Simulation summary

r2SCAN+rVV10 gives CsSiI3 (R3m) an ε(0) of 13.6. r2SCAN+U+rVV10, with HSE06's ε∞ predicts that Cu(BF4)F (P4/n) has an ε(0) of 4.8. r2SCAN predicts that MoO3 (P-1) has an ε(0) of 27.5. Experiment gives MoO3 (Pnma) a static permittivity of 20 (300 K, average over directions). r2SCAN gives BaRe2O8 (P31m) an ε(0) of 8.3. r2SCAN predicts that TlGaO3 (P6_3/mmc) has an ε(0) of 13.7. r2SCAN+U predicts that Na3Li2Cu3Ti4O12 (C2/m) has an ε(0) of 20.9. r2SCAN predicts that CuMg2AlS4 (Pmn2_1) has an ε(0) of 7.0. B3LYP gives Li2Ti3Pd2AuInAl2 (P3m1) an ε(0) of 32.4. PBEsol predicts that TlInS2-II has an ε(0) of 38.1. Experiment gives TlInS2 (C2/c) a static permittivity of 16 (single crystal, along c, approximate, weakly dependent on temperature and frequency). r2SCAN, with PBEsol+U's ε∞ predicts that Ba2InUS6 (P2_1/c) has an ε(0) of 19.5. r2SCAN gives orthorhombic LaYO3 an ε(0) of 39.7. When LaYO3 (Pnma) is measured, the static permittivity is 29 (film, La2O3 and Y2O3 combined 1:1). r2SCAN predicts that NaNbO3 (Pc) has an ε(0) of 56.2. As measured, NaNbO3 (Pbcm) has a static permittivity of 209 (approximate value). r2SCAN gives Sr2Nb2O7 (Ima2) an ε(0) of 61.7. In the lab, Sr2Nb2O7 (Cmc21) shows a static permittivity of 48 (at 10 kHz). r2SCANh predicts that ScGa7P8 (F-43m) has an ε(0) of 11.4. r2SCAN predicts that LiErSe2 (R-3m) has an ε(0) of 18.6. r2SCAN predicts that AlBO3 (Cc) has an ε(0) of 6.1. r2SCANh gives TaON (Pca2_1) an ε(0) of 28.3. PBE0 predicts that HfO2 (I4/m) has an ε(0) of 13.2. Experiment gives HfO2 (phase not stated) a static permittivity of 25 (bulk value). HSEsol predicts that Li2Ti3Pd2AuIn3 (Imm2) has an ε(0) of 29.5. r2SCAN gives alpha-BeO an ε(0) of 6.9. When it is measured, the static permittivity is 6.7 (at 10 GHz). r2SCAN gives SrB2O4 (Pbcn) an ε(0) of 6.3. HSE06 predicts that MoB2O6 (C2) has an ε(0) of 4.3. r2SCAN gives NaZnAlS3 (Pmn2_1) an ε(0) of 7.8. r2SCAN+rVV10 gives Li2CaGe2Te4 (R-3m) an ε(0) of 113.8.